Computed values

1. otherwise unpassivated Si(001)-2×1 surface, band of the Si-H stretch of SiH bonded to Ge and two Si (one mode per cell) at the reacting site after the step SiH2* → SiH* + H* (bridging neighbouring atoms of two dimers in one row (Si and Ge)), slab model with a cell area of 2.4 nm²: PBEsol (remark: not checked against measurements; the product may have lower forms) IIR per cell (E ⊥ surface) 2.4 km/mol